Computed values

[RPBE//rev-vdW-DF2] reaction CH₃NH₂* → CH₃* + NH₂* on Al-terminated D0₂₃-ZrAl₃(110) (remark: not checked against measurements): ΔE_r (each adsorbed species calculated separately) = -1.10 eV
[optB88-vdW//rev-vdW-DF2] reaction dmap* → CH3N(CH2)CH2CH(CH3)O* + H* on Al/Cu-terminated θ-CuAl2(101), dmap: 1-dimethylamino-2-propoxide (remark: not checked against measurements; the surface itself rearranges): ΔE_r (each adsorbed species calculated separately) = 0.52 eV
[optB88-vdW//rev-vdW-DF2] O–O bond cleavage (O₂* → 2 O*) on Ir(211) at a Cp precoverage of 1.6 per nm², 1.82 nm² cell (remark: not checked against measurements): ΔE_r (each adsorbed species calculated separately) = -2.63 eV
[rev-vdW-DF2] RhCl₂* → RhCl* + Cl* on I-precovered Al/Rh-terminated RhAl(110) (4.9 I/nm²), 1.01 nm² cell (remark: this method puts whole depositions too far uphill): ΔE_r (each adsorbed species calculated separately) = -0.45 eV
[rev-vdW-DF2] the reaction cyclo[CH(SiI2)CHCHCHCH]* → cyclo[CH(SiI)CHCHCHCH]* + I* on Ni/Si-terminated NiSi(010) (axes b < a < c) (remark: not checked against measurements; a bond is so stretched that an adsorbate may be little more than its pieces): ΔE_r (each adsorbed species calculated separately) = -0.24 eV
[optB88-vdW//rev-vdW-DF2] reaction Ni(Cp)* + H* → Ni* + CpH* on Al-terminated Ni2Al3(10-11) (remark: this method puts whole depositions too far uphill): ΔE_r (each adsorbed species calculated separately) = 0.78 eV
[optB88-vdW//rev-vdW-DF2] SiH₂Cl₂(ad) → SiH₂Cl(ad) + Cl(ad) on RuSi(110) (CsCl prototype, Ru/Si-terminated) with Ru precoverage 16.5 nm⁻², 0.97 nm² cell (remark: not checked against measurements; the program warned about an electronic state; an adsorbed state may be short-lived; it may split as it lands; the surface itself rearranges): ΔE_r (each adsorbed species calculated separately) = -2.11 eV
[optB88-vdW//rev-vdW-DF2] decomposition of adsorbed CHCCH to adsorbed CHC and adsorbed CH on the Rh(100) surface (remark: not checked against measurements): ΔE_r (each adsorbed species calculated separately) = -0.63 eV
[rev-vdW-DF2] elementary step CH₃CHCH₃* → CH₃CCH₃* + H* on the Al/Cu-terminated η2-CuAl(001) surface, with cell axes ordered b < c < a (remark: not checked against measurements): ΔE_r (each adsorbed species calculated separately) = 0.67 eV
[r2SCAN+rVV10//rev-vdW-DF2] surface dissociation step CH₃N* + * → CH₃* + N* on Si/Ti-terminated Ti₅Si₃(0001) (remark: not checked against measurements; run without spin, with rev-vdW-DF2's change with spin added; the program warned about an electronic state; an adsorbed atom has sunk below the surface): ΔE_r (each adsorbed species calculated separately) = -2.99 eV
[RPBE//r2SCAN+rVV10] hydroxylated monoclinic HfO₂(001) surface bearing 7.6 bridging OH per nm², reaction O-H* + O-SiH3* → (O)2SiH2* + H2 (later ligand exchange; following O-H* + SiH3(NiPr2) → O-SiH3* + HNiPr2; the grafted Si is bonded to one O of the surface), 1.06 nm² cell (remark: not checked against measurements): reaction energy, separated-product limit, at the best site found = -0.60 eV
[optB88-vdW//rev-vdW-DF2] surface reaction cyclo[CCH₂CHCHCH](ads) → cyclo[CCHCHCHCH](ads) + H(ads) on HfN(100) with mixed Hf/N termination (remark: not checked against measurements): ΔE_r (each adsorbed species calculated separately) = -1.03 eV
[optB88-vdW//rev-vdW-DF2] the reaction Ta(CO)3* → Ta(CO)2* + CO* on N-terminated ε-TaN(10-11) (remark: this method puts whole depositions too far uphill): ΔE_r (each adsorbed species calculated separately) = -0.05 eV
[optB88-vdW//rev-vdW-DF2] reaction Al(C2H5)(acac)* → Al(acac)* + C2H5* on Al-terminated NiAl(100), acac: acetylacetonate (remark: this method puts whole depositions too far uphill): ΔE_r (each adsorbed species calculated separately) = 0.54 eV
[r2SCAN+rVV10] amorphous Si₄O₅N₂ network, reaction Si-N + H2 → Si-H + H-N of one molecule with one Si-N bond, lowest found in a search over such bonds (remark: this method missed its lab check on reaction energies; a learned potential made the glass): E(product) − E(empty glass) − E(free molecule) = -1.49 eV
[rev-vdW-DF2 on r2SCAN+rVV10 geometries] amorphous Zn₂SiO₄ network, reaction Zn-O + HF → Zn-F + H-O of one molecule with one Zn-O bond, mean over 3 typical bonds (remark: the same calculation in r2SCAN+rVV10 missed its lab check on reaction energies; a learned potential made the glass; the search is unsure in glasses with a metal; many such bonds gave no path; at some sites the attacked bond doesn't fully break): E(product) − E(empty glass) − E(free molecule) = 0.74 eV
[optB88-vdW//rev-vdW-DF2] the reaction Hf(CH3)(Cp)* → Hf(Cp)* + CH3* on Si-terminated HfSi(210) (axes b < c < a) (remark: this method puts whole depositions too far uphill): ΔE_r (each adsorbed species calculated separately) = 1.06 eV
[RPBE//r2SCAN+rVV10] hydroxylated β-Ga₂O₃(010) surface (5.8 terminal OH nm⁻², 5.8 bridging OH nm⁻²), reaction O-H* + Hf(NMe2)4 → O-Hf(NMe2)3* + HNMe2 (first ligand exchange), 1.37 nm² cell (remark: not checked against measurements; a surface atom is also pulled from its site; other bonds change too): E_rxn (separated products vs. separated reactants) = -0.03 eV, E_des of the gaseous product = -0.19 eV
[PBE0-D3(BJ) on r2SCAN+rVV10 geometries] borophosphosilicate glass (Si₂₈B₆P₄O₇₅, B:P:Si = 3:2:14), reaction P-O + HBr → P-Br + H-O of one molecule with one P-O bond, mean over 3 typical bonds (remark: the same calculation in r2SCAN+rVV10 missed its lab check on reaction energies; the glass is a bond-switching model; at some sites it includes a lasting rearrangement of the glass): E(product) − E(empty glass) − E(free molecule) = 0.78 eV
[r2SCAN+rVV10//rev-vdW-DF2] reaction SiBrCl₃* → SiCl₃* + Br* on Si-terminated ZrSi₂(021) (axes c < a < b) (remark: not checked against measurements): ΔE_r (each adsorbed species calculated separately) = -1.93 eV
[rev-vdW-DF2] HCHO* → HCO* + H* on Mo(110) precovered with 6.2 Br/nm², 1.12 nm² cell (remark: not checked against measurements): ΔE_r (each adsorbed species calculated separately) = -0.66 eV
[RPBE//r2SCAN+rVV10] InSb (110) surface, otherwise clean, reaction Cl* + H* → HCl(g) (recombinative desorption) at two top atoms that face each other across a trough (In-Cl and Sb-H), 1.80 nm² cell (remark: not checked against measurements): reaction energy to the separated products = 0.34 eV, E_rxn, adsorbed final state, no desorption = 0.28 eV, E_des of the gaseous product = 0.05 eV
[RPBE//rev-vdW-DF2] the reaction SiH3CH3* → CH3* + SiH3* on Co/Si-terminated CoSi(100) precovered with 3.2 Me-amd per nm², 1.56 nm² cell, Me-amd: N,N'-dimethylacetamidinate (remark: not checked against measurements; it may split as it lands; the layer has a lower arrangement that the search missed): ΔE_r (each adsorbed species calculated separately) = 0.22 eV
[RPBE//r2SCAN+rVV10] Ge(110) with a single hydrogen atom chemisorbed on each first-layer germanium atom, etch step (*Ge)(*GeH)2GeH + Br2(g) → (*Ge)(*GeH)GeHBr + *GeHBr (Br2 breaking the Ge-Ge chain bond), 1.36 nm² cell (remark: not checked against measurements): reaction energy from separated reactants to product = -0.09 eV, net energy change from non-interacting reactants to product at the preferred site among those tested = -0.49 eV
[r2SCAN+rVV10] unpassivated AlN(101̄0) surface, reaction WF6 → WF5* + F* (dissociative adsorption), 0.93 nm² cell (remark: not checked against measurements; other bonds change too): reaction energy relative to the separated reactants = -6.84 eV
[RPBE//rev-vdW-DF2] the reaction Ti(N(CH3)2)2Cl* → Ti(N(CH3)2)Cl* + N(CH3)2* on Si/Ti-terminated C54-TiSi2(131) (axes a < b < c) (remark: this method puts whole depositions too far uphill): ΔE_r (each adsorbed species calculated separately) = -0.09 eV
[r2SCAN+rVV10] organosilicate glass (SiCOH) with one methyl group to each Si (modelled as Si22C22O33H66), reaction Si-O + CH3OH → Si-OCH3 + H-O of one molecule with one Si-O bond, lowest found in a search over such bonds (remark: this method missed its lab check on reaction energies; the glass is a bond-switching model): E(product) − E(empty glass) − E(free molecule) = -0.46 eV
[RPBE//rev-vdW-DF2] the reaction Ru(CH2CHCHCH2)(PhEt)* → Ru(cyclo[C(CHCH3)CHCHCHCHCH])(CH2CHCHCH2)* + H* on Ru(0001), PhEt: ethylbenzene (remark: this method puts whole depositions too far uphill; a bond is so stretched that an adsorbate may be little more than its pieces; an adsorbate's ring lies on the surface, and has nearly left its metal): ΔE_r (each adsorbed species calculated separately) = -0.32 eV
[r2SCAN+rVV10] hybrid organosilica glass (SiCOH) with CH₂ substituted for one in four bridging oxygens (simulation cell Si₃₂C₁₆O₄₈H₃₂), reaction Si-C + HBr → Si-Br + H-C of one molecule with one Si-C bond, at one 1.85 Å bond picked as typical, with the attacked Si bonded to 2 O and 2 C, and the leaving C to 2 H and 2 Si at angles of 110°, 110° and 111° to the bond (remark: this method missed its lab check on reaction energies; the glass is a bond-switching model): E(product) − E(empty glass) − E(free molecule) = 0.05 eV
[RPBE//rev-vdW-DF2] H-elimination step cyclo[CH₂CH₂CH₂CH₂CH]* → cyclo[CH₂CH₂CH₂CHCH]* + H* on an Cu(111) slab (remark: not checked against measurements): ΔE_r (each adsorbed species calculated separately) = -0.11 eV
[r2SCAN+rVV10//rev-vdW-DF2] NiCl₂* → NiCl* + Cl* elementary reaction on Si-terminated NiSi₂ ((111) facet) with an Cl precoverage of 8.7 per nm², 1.15 nm² cell (remark: this method puts whole depositions too far uphill; the surface itself rearranges; the layer rearranges into a higher form than its reference, and a lower one may exist): ΔE_r (each adsorbed species calculated separately) = -0.39 eV
[rev-vdW-DF2] ring-opening step cyclo[CCCHCHCHCH]* -> CCHCHCHCHC* on the Pt(111) surface (remark: not checked against measurements): ΔE_r (each adsorbed species calculated separately) = -0.12 eV